| compound | space group | theory | volume scaling exponent of the magnetic moment | bulk modulus of elasticity [GPa] |
|---|---|---|---|---|
| TiMnSb | P4/nmm, no. 129 | r2SCAN | 1.10 | 86.4 |
| Sc2CoNi | P4/mmm, no. 123 | r2SCAN | 1.83 | 106 |
| perovskite LuCrO3 | - | r2SCAN+U | 0.25 | 213 |
| Sr2CaRuO6 | I4/m | r2SCAN | 0.19 | 124 |
| NiPt | P2/m, no. 10 | r2SCAN | 0.74 | 219 |
| CrCo4Al5 | P4/mmm | r2SCAN | 2.10 | 146 |
| Co7Al12 | P-1, no. 2 | r2SCAN | 1.93 | 151 |
| Ba2Eu2Cu2Ti2O11 | P4/mmm | r2SCAN | 0.13 | 141 |
| Fe3Pt4Cu | P4/mmm, no. 123 | r2SCAN | 0.41 | 216 |
| Mn2InO4 | I41/amd, no. 141 | r2SCAN+U | 0.21 | 153 |
| MnAuAl2 | P4/mmm, no. 123 | r2SCAN | 0.93 | 120 |
| Nb2MnFe | Fm-3m, no. 225 | r2SCAN | 2.25 | 208 |